DFT results

- BaRhAl4 [Pmma]: r2SCAN spin polarisation of the current, negative for the minority spin 0.00 %, lowest plasma frequency of any direction 2.93 eV, highest plasma frequency of any direction 4.05 eV, resistivity times mean free path 24.4 10⁻¹⁶ Ω m², resistivity times mean free path, along the best axis 18.8 10⁻¹⁶ Ω m², resistivity times mean free path, along the worst axis 29.2 10⁻¹⁶ Ω m²
- Ba2AgAl7 [P-4m2]: r2SCAN spin polarisation of the current, negative for the minority spin 0.00 %, lowest plasma frequency of any direction 2.39 eV, highest plasma frequency of any direction 3.93 eV, resistivity times mean free path 24.1 10⁻¹⁶ Ω m², resistivity times mean free path, along the best axis 19.9 10⁻¹⁶ Ω m², resistivity times mean free path, along the worst axis 41.8 10⁻¹⁶ Ω m²